According to PBE, orthorhombic TiGe2O6 (C222, no. 21) (remark: doubtful) has an electron effective mass m* of 1.26 m0.
At the PBEsol level, TiSiO4 (P-421m) shows an electron effective mass m* of 2.08 m0.
According to PBE, monoclinic ordered Ge0.2Si0.8C (Cm, no. 8) (remark: doubtful) has an electron effective mass m* of 0.30 m0.
According to vdW-DF-C09, Sc3In2N5 (R-3m) (-1% uniaxial strain along [0001]) has an electron effective mass m* of 0.37 m0.
According to PBEsol, orthorhombic YB3O6 (Ibam, no. 72) has an electron effective mass m* of 0.87 m0.
According to r2SCAN+D3(BJ), orthorhombic ordered AlP0.4As0.6 (Imm2, no. 44) (remark: doubtful) has an electron effective mass m* of 0.33 m0.
According to PBE, rhombohedral GaAlO3 (R3m, no. 160) (+0.8% biaxial strain in the (11-20) plane) has an electron effective mass m* of 0.28 m0.
According to PBE+D3(BJ), rhombohedral SbScSe2Te (R3m, no. 160) has an electron effective mass m* of 0.55 m0.
At the PBE+D3 level, orthorhombic Al2B2N3As (Pmm2, no. 25) shows an electron effective mass m* of 0.38 m0.
At the PBE level, trigonal ordered WS0.25Se1.75 (P3m1, no. 156) (+1.2% biaxial strain in the (0001) plane) shows an electron effective mass m* of 0.47 m0.
According to r2SCAN+rVV10, tetragonal BaSr2Sn3O9 (P4/mmm, no. 123) (on the lattice of BaSr2Ti3O9) has an electron effective mass m* of 0.28 m0.
According to PBEsol, monoclinic Rb4PdPtC4 (C2/m, no. 12) (+3% shear strain between [010] and [100]) (remark: doubtful) has an electron effective mass m* of 0.35 m0.
At the PBE level, tetragonal Li2PtH4 (I4/mmm, no. 139) shows an electron effective mass m* of 0.37 m0.
At the PBE level, rhombohedral ordered In0.25Ga0.25Sc0.5N (R3m, no. 160) (+1.5% biaxial strain in the (0001) plane) shows an electron effective mass m* of 0.19 m0.
According to LDA, monoclinic ordered SnS0.25Se0.75 (Pm, no. 6) has an electron effective mass m* of 0.18 m0.
According to LDA, trigonal SnPtS4 (P-3m1, no. 164) has an electron effective mass m* of 0.39 m0.
At the revPBE+D3(BJ) level, monoclinic Ga2AlBAs4 (Pm, no. 6) (+1.5% uniaxial strain along [100]) shows an electron effective mass m* of 0.19 m0.
According to PBEsol, tetragonal PbSnO3 (P4mm, no. 99) (on the lattice of PbTiO3) has an electron effective mass m* of 0.32 m0.
At the PBE+D3(BJ) level, rhombohedral ordered Sn0.2Si0.8C (R3m, no. 160) (+1.5% biaxial strain in the (10-10) plane) shows an electron effective mass m* of 0.37 m0.
At the PW91 level, a sheet of W2S3Se (+4% biaxial strain in its plane) shows an electron effective mass m* of 0.29 m0.
At the LDA level, Ge4SSeTe2 (P1) shows an electron effective mass m* of 0.15 m0.
According to r2SCAN, orthorhombic GdScO3 (+0.8% uniaxial strain along [010]) has an electron effective mass m* of 2.21 m0.
According to PBEsol, rhombohedral ordered Na0.5Li0.5NbO3 (R3, no. 146) has an electron effective mass m* of 1.17 m0.
At the LDA level, Ta3N5 (Cmcm) (-2.4% biaxial strain in the (001) plane) shows an electron effective mass m* of 0.34 m0.